First-principles data

Q: What does r²SCAN give for the (110) surface of CdHgTe2 (space group I-42d) (6.9 Å film)?
A: The CBM depth below vacuum is 3.87 eV.

Q: What does HSE give for the (010) ordered Cd₀.₈Hg₀.₂Te surface (space group Cm) (4.6 Å thin film)?
A: The CBM depth below vacuum is 3.24 eV.

Q: What does HSE give for the (010) ThZrTiO₆ surface (space group Cm) (3.9 Å thin film)?
A: The CBM depth below vacuum is 2.29 eV.

Task: estimate the r2SCAN+SOC result for the (110) Mg₂TaN₃ surface (space group C2/c) (5.0 Å thin film).
Answer: CBM depth below vacuum 2.30 eV